NiCl$_3$ (space group R-3) | vdW-DF2 | mean atomic volume 23 A^3/atom
TiTaCo$_6$ (space group Fm-3m) | r2SCAN meta-GGA | density of states N(E) averaged over approximately E$_F$ ± 0.2 eV 0.814 states/eV per atom | arithmetic mean of the Voigt and Reuss shear moduli 140.5 GPa | VRH-averaged elastic modulus E 355.4 GPa | elastic stiffness coefficient c$_{11}$ 379.1 GPa | elastic stiffness coefficient c$_{12}$ 188.7 GPa | elastic stiffness coefficient c$_{44}$ 182.3 GPa
4H-SiC (space group P6$_3$mc), [1-100], [0001] shear strain component = +2.4% | r2SCAN meta-GGA | hole effective mass (harmonic mean over directions) 0.631 m0 | total energy per atom referenced to zero strain 3.210 meV atom⁻¹ | σ$_{shear}$ 4.147 GPa; vs measured: unstrained SiC (4H, P63mc): hole mass = 1 m_e (density-of-states)
ZnRh7 (space group Fm-3m) | r2SCAN meta-GGA | mean atomic volume 14 A^3/atom